First-principles data

formula  symmetry  case  method  result
FeBi  P-1  -  r²SCAN+rVV10  density 9.24 g/cm³; energy above competing phases 52 meV/atom; cohesive energy 3.68 eV/atom; states at Fermi level 0.47 per eV per atom
ScFeSi  Pnma  (201) surface  r²SCAN  work function 3.9 eV
monoclinic TlGaSe2  C2/c  (001) surface  r²SCAN+rVV10  ionization energy 5.6 eV
ZnZrTe3  Pm  -  r²SCAN+rVV10  density 6.06 g/cm³; energy above competing phases 24 meV/atom; cohesive energy 3.86 eV/atom; states at Fermi level 0.09 per eV per atom